DFT results

B5N3P2 [Imm2] was studied in r2SCAN meta-GGA, where its isotropic aggregate V_P equals 13.21 km s⁻¹, its transverse acoustic velocity v_T in polycrystalline form equals 8.575 km s⁻¹ and its Debye temperature from elastic constants equals 1399 K.